Si–O bond cleavage in the silicon oxynitride cluster model SiF3-OSi(NH2)3 by H3PO4 in aqueous solution, 3 extra explicit H2O, [etchant] = 1 M, associative pathway by PBE0-D3(BJ)/SMD//B3LYP-D4 (remark: this method missed its lab check) => Gibbs free energy of the fourth transition state (H transfer) relative to the separated reactants at 25 °C -8.7 kJ mol⁻¹, ΔG_IM4 relative to the sum of the isolated reactants (adduct, T = 25 °C) -11.7 kJ mol⁻¹, Gibbs free energy of the fifth transition state (Si–O bond cleavage) relative to the separated reactants at 25 °C -6.2 kJ mol⁻¹, free energy of the product complex with respect to the isolated reactants at 25 °C -31.7 kJ mol⁻¹
reaction TaO(OH)2-OTaO(OH)2 + CH3COOH (aq, Ta-O cleavage, Ta2O5 cluster model), 3 additional explicit waters, etchant concentration 1 mol/L, via initial coordination of the entering group to the metal by ωB97M-V/C-PCM//B3LYP-D4 (remark: this method missed its lab check; includes the metal's uptake of water; the metal may hold too few waters; forms with a further bridge, which can be much lower, were left out) => Gibbs free energy change at 25 °C on going from the separated reactants to transition state 4 (breaking of the Ta-O bond) -83.9 kJ mol⁻¹, free energy of the product complex with respect to the isolated reactants at 25 °C -109.6 kJ mol⁻¹
H2PO4⁻-assisted Si–O hydrolysis step in the aqueous etching of SiO2 (modeled by the Si(OSiH3)3-OH cluster), 3 extra explicit H2O, [etchant] = 1 M, associative pathway by PBE0-D3(BJ)/SMD//B3LYP-D4 (remark: this method missed its lab check) => Gibbs free energy change at 25 °C on going from the separated reactants to transition state 4 (breaking of the Si-O bond) 58.4 kJ mol⁻¹, free energy of the product complex with respect to the isolated reactants at 25 °C 15.8 kJ mol⁻¹
hydrolytic Si–N scission by the acid H3O⁺(aq) in a SiF3-NHSiF3 cluster representing silicon nitride, 3 extra explicit H2O, [etchant] = 1 M, associative pathway by r²SCAN-D4/SMD//B3LYP-D4 (remark: this method missed its lab check; probably too high, as the hydronium must stay beside the bond) => Gibbs free energy change at 25 °C on going from the separated reactants to transition state 4 (breaking of the Si-N bond) 22.9 kJ mol⁻¹, free energy of the product complex with respect to the isolated reactants at 25 °C 1.5 kJ mol⁻¹
aqueous hydrolysis of the Si-N bond of Si(OSiH3)2(NH2)-NHSiH3 (SiON cluster model) assisted by NH3, 3 extra explicit H2O, [etchant] = 1 M, associative pathway by r²SCAN-D4/SMD//B3LYP-D4 (remark: this method missed its lab check) => Gibbs free energy of the fourth transition state (H transfer) relative to the separated reactants at 25 °C 26.6 kJ mol⁻¹, ΔG_IM4 relative to the sum of the isolated reactants (adduct, T = 25 °C) 17.2 kJ mol⁻¹, Gibbs free energy of the fifth transition state (Si–N bond cleavage) relative to the separated reactants at 25 °C 21.9 kJ mol⁻¹, free energy of the product complex with respect to the isolated reactants at 25 °C -24.6 kJ mol⁻¹
aqueous HF + HCl etch step that breaks the Si-N bond of the SiCN model cluster Si(CH3)(NH2)2-NHSiH3, associative mechanism, 3 additional explicit waters, preformed etchant complex at 1 mol/L by ωB97M-V/SMD//B3LYP-D4 (remark: this method missed its lab check; no saddle was found, so a constrained structure stands in for it) => Gibbs free energy change at 25 °C on going from the separated reactants to transition state 4 (breaking of the Si-N bond) -76.1 kJ mol⁻¹
aqueous-phase hydrolysis of the Si-O linkage by water in the Si(OH)2F-OSiH3 cluster representing SiO2, microsolvated by 4 additional waters, in pure water, associative channel by ωB97M-V/C-PCM//B3LYP-D4 (remark: this method missed its lab check) => Gibbs free energy change at 25 °C on going from the separated reactants to transition state 4 (breaking of the Si-O bond) 56.7 kJ mol⁻¹, free energy of the product complex with respect to the isolated reactants at 25 °C 29.9 kJ mol⁻¹
the aqueous cleavage of the Si-N bond of SiF3-NHSiF3 (a cluster model of silicon nitride) by F⁻, 3 further explicit waters, etchant at 1 mol/L, associative path by r²SCAN-D4/SMD//B3LYP-D4 (remark: this method missed its lab check) => Gibbs free energy change at 25 °C on going from the separated reactants to transition state 4 (breaking of the Si-N bond) -50.7 kJ mol⁻¹, free energy of the product complex with respect to the isolated reactants at 25 °C -72.5 kJ mol⁻¹